DFT results

Task: estimate the DFT (r2SCAN) result for orthorhombic MgNi$_{2}$H$_{3}$ (Cmce, No. 64).
Answer: net magnetic moment μ 0.0 μB per atom

Task: estimate the DFT (r2SCAN) result for hexagonal Sr$_{3}$Pd$_{2}$ (P6$_{3}$/mmc, No. 194).
Answer: net magnetic moment μ 0.0 μB per atom

Task: estimate the HSEsol result for cubic Ta$_{2}$O$_{5}$ (tantala) (Fm$\bar{3}$m, No. 225).
Answer: net magnetic moment μ 0.0 μB per atom

Task: estimate the DFT (r2SCAN) result for monoclinic TiTa$_{5}$C$_{2}$N (Cm, No. 8).
Answer: net magnetic moment μ 0.0 μB per atom

Q: What does DFT (r2SCAN) give for cubic LuIn$_{3}$O$_{6}$ (Ia$\bar{3}$, No. 206)?
A: The net magnetic moment μ is 0.0 μB per atom.

Q: What does DFT (r2SCAN) give for Sc4Pt5 (P4/m)?
A: The net magnetic moment μ is 0.0 μB per atom.

Task: estimate the r2SCAN+U result for rhombohedral Ni$_{4}$MnGe$_{3}$O$_{12}$ (R$\bar{3}$, No. 148).
Answer: net magnetic moment μ 0.2 μB per atom

Q: What does r2SCAN+U+rVV10 give for Ag2MnTeO6 (P-31c) (remark: the magnetic order is undecided)?
A: The net magnetic moment μ is 0.0 μB per atom.

Task: estimate the DFT (r2SCAN) result for Cu11Mg2BeInSn5Te20 (I-4).
Answer: net magnetic moment μ 0.0 μB per atom

Task: estimate the DFT (r2SCAN) result for hexagonal Zr$_{5}$Sn$_{4}$ (P6$_{3}$/mcm, No. 193).
Answer: net magnetic moment μ 0.0 μB per atom

Task: estimate the DFT (r2SCAN) result for cubic BaLa$_{2}$O$_{4}$ (Fd$\bar{3}$m, No. 227).
Answer: net magnetic moment μ 0.0 μB per atom

Q: What does r2SCANh give for tetragonal BaSnAs$_{2}$ (I4/mcm, No. 140)?
A: The net magnetic moment μ is 0.0 μB per atom.

Q: What does DFT (r2SCAN) give for Na2CeHgF8 (No. 129)?
A: The net magnetic moment μ is 0.0 μB per atom.

Q: What does hybrid DFT (HSE06) give for tetragonal BaLa$_{2}$Co$_{2}$ThO$_{8}$ (P4/mmm, No. 123)?
A: The net magnetic moment μ is 0.0 μB per atom.

Task: estimate the DFT (r2SCAN) result for Na3Lu4YAg2O10 (R-3m).
Answer: net magnetic moment μ 0.0 μB per atom

Q: What does DFT (r2SCAN) give for In6W4Se17 (P312)?
A: The net magnetic moment μ is 0.0 μB per atom.

Q: What does hybrid DFT (HSE06) give for CaTi2O5 (Pmmn)?
A: The net magnetic moment μ is 0.0 μB per atom.

Task: estimate the DFT (r2SCAN) result for orthorhombic CaMgB$_{4}$ (Cmmm, No. 65).
Answer: net magnetic moment μ 0.0 μB per atom

Task: estimate the r2SCAN+U result for rhombohedral KNiVO$_{4}$ (R$\bar{3}$, No. 148).
Answer: net magnetic moment μ 0.0 μB per atom

Q: What does DFT (r2SCAN) give for monoclinic Na$_{7}$La$_{8}$NS$_{14}$ (Cm, No. 8)?
A: The net magnetic moment μ is 0.0 μB per atom.

Task: estimate the r2SCAN+rVV10 result for rhombohedral Rb$_{6}$PbBr$_{8}$ (R$\bar{3}$, No. 148).
Answer: net magnetic moment μ 0.0 μB per atom

Task: estimate the DFT (r2SCAN) result for tetragonal Mg$_{11}$Zn$_{4}$VSe$_{16}$ (I4/mmm, No. 139).
Answer: net magnetic moment μ 0.1 μB per atom

Q: What does r2SCAN+U give for monoclinic ZnNiSi$_{2}$O$_{6}$ (C2/c, No. 15)?
A: The net magnetic moment μ is 0.0 μB per atom.

Task: estimate the DFT-PBEsol result for HfN (P63/mmc).
Answer: net magnetic moment μ 0.0 μB per atom

Q: What does DFT (r2SCAN) give for triclinic Li$_{4}$Hf$_{2}$O$_{5}$ (P1, No. 1)?
A: The net magnetic moment μ is 0.0 μB per atom.

Task: estimate the r2SCAN+rVV10 result for orthorhombic BaLa$_{2}$ZnSe$_{5}$ (Pnma, No. 62).
Answer: net magnetic moment μ 0.0 μB per atom

Q: What does DFT (r2SCAN) give for ZnB12H12 (C2/c)?
A: The net magnetic moment μ is 0.0 μB per atom.

Q: What does DFT (r2SCAN) give for cubic LaInPb$_{6}$ (Fm$\bar{3}$m, No. 225)?
A: The net magnetic moment μ is 0.0 μB per atom.

Task: estimate the r2SCAN+rVV10 result for tetragonal Li$_{2}$HfGeO$_{5}$ (P4/nmm, No. 129).
Answer: net magnetic moment μ 0.0 μB per atom

Task: estimate the DFT (r2SCAN) result for Ni4Pd2In2N (P4/mmm).
Answer: net magnetic moment μ 0.0 μB per atom

Q: What does HSEsol give for monoclinic Mg$_{3}$Cd$_{4}$Zn$_{8}$SnSe$_{16}$ (Pm, No. 6)?
A: The net magnetic moment μ is 0.0 μB per atom.

Q: What does r2SCAN+U give for monoclinic PdWO$_{4}$ (C2/c, No. 15)?
A: The net magnetic moment μ is 0.0 μB per atom.